{"formula": "gas-phase reaction Fe(iPr-fmd)3 → Fe(iPr-fmd)2 + iPr-fmd", "case": "iPr-fmd: N,N'-diisopropylformamidinato", "xc": "ωB97M(2)//PBE0-D3(BJ)", "remark": "not checked against measurements; a ground state's spin is unsure", "bond-breaking enthalpy at 298 K [kJ/mol]": 187.7}
{"formula": "gas-phase reaction GaF3(thf) → GaF3 + THF", "case": "thf: tetrahydrofuran", "xc": "PBE0-D3(BJ)", "remark": "this method missed its lab check", "bond-breaking enthalpy at 298 K [kJ/mol]": 130.1, "entropy of reaction, ΔS_rxn (T = 298 K, P = 1 bar) [J/(mol K)]": 148}
{"formula": "the gas-phase reaction GeH2(OH2) → GeH2 + H2O", "xc": "ωB97M-V//PBE0-D3(BJ)", "remark": "not checked against measurements", "bond-breaking enthalpy at 298 K [kJ/mol]": 50.5, "Gibbs free energy of reaction at 298 K and 1 bar [kJ/mol]": 17, "Gibbs free energy of reaction at 500 K and 1 bar [kJ/mol]": -7, "Gibbs free energy of reaction at 700 K and 1 bar [kJ/mol]": -29}
{"formula": "gas-phase reaction GeCl3(acac) → GeCl2(acac) + Cl", "case": "acac: acetylacetonato", "xc": "r2SCAN-D4//PBE0-D3(BJ)", "bond-breaking enthalpy at 298 K [kJ/mol]": 327.3}
{"formula": "gas-phase reaction BF3(thf) → BF3 + THF", "case": "thf: tetrahydrofuran", "xc": "ωB97M(2)//PBE0-D3(BJ)", "remark": "this method missed its lab check", "bond-breaking enthalpy at 298 K [kJ/mol]": 70.9}
{"formula": "the gas-phase reaction TiCl3 → TiCl2 + Cl", "xc": "r2SCAN-D4//PBE0-D3(BJ)", "bond-breaking enthalpy at 298 K [kJ/mol]": 455.6}
{"formula": "gas-phase reaction BFCl2 → BFCl + Cl", "xc": "r2SCAN-D4//PBE0-D3(BJ)", "remark": "not checked against measurements", "bond-breaking enthalpy at 298 K [kJ/mol]": 491.7}
{"formula": "gas-phase reaction AlH2Cl → AlH2 + Cl", "xc": "CCSD(T)//PBE0-D3(BJ)", "remark": "not checked against measurements", "bond-breaking enthalpy at 298 K [kJ/mol]": 497.7}
{"formula": "gas-phase reaction Y(iBu)Cl2 → YCl2 + iBu", "xc": "r2SCAN-D4//PBE0-D3(BJ)", "remark": "not checked against measurements", "bond-breaking enthalpy at 298 K [kJ/mol]": 266.0}
{"formula": "the gas-phase reaction MoOI4 → MoOI3 + I", "xc": "ωB97M-V//PBE0-D3(BJ)", "remark": "spin-contaminated", "bond-breaking enthalpy at 298 K [kJ/mol]": 55.7, "Gibbs free energy of reaction at 298 K and 1 bar [kJ/mol]": 15, "Gibbs free energy of reaction at 500 K and 1 bar [kJ/mol]": -15, "Gibbs free energy of reaction at 700 K and 1 bar [kJ/mol]": -44}
{"formula": "gas-phase reaction GaCl2(OH) → GaCl2 + OH", "xc": "ωB97M(2)//PBE0-D3(BJ)", "remark": "not checked against measurements", "bond-breaking enthalpy at 298 K [kJ/mol]": 421.3}
{"formula": "gas-phase reaction InCl2(dmp) → InCl2 + dmp", "case": "dmp: 3-dimethylaminopropyl", "xc": "r2SCAN-D4//PBE0-D3(BJ)", "remark": "not checked against measurements", "bond-breaking enthalpy at 298 K [kJ/mol]": 316.1}